Computed values

SiO2(101) (α-cristobalite, 4.9 single silanols/nm²), gain peak (mostly the antisymmetric C-H stretch of CH3 bonded to Hf) in the infrared difference spectrum (after less before, reacting groups only, field normal to the surface, 20 cm-1 line width) of the step O-H* + HfCp2Me2 → O-Hf(C5H5)2Me* + CH4, computational cell 1.6 nm² in area by r2SCAN+rVV10 (remark: such values missed their lab check in r2SCAN+rVV10; the product may have lower forms) → harmonic wavenumber 3077 cm-1
ruthenium metal in Fm-3m, (111)[-1-12] shear loading, all other σij = 0 by DFT-PBEsol → true shear stress (at 1.4% shear strain) 2.19 GPa, true shear stress (at 3.5% shear strain) 5.57 GPa, true shear stress (at 7% shear strain) 11.8 GPa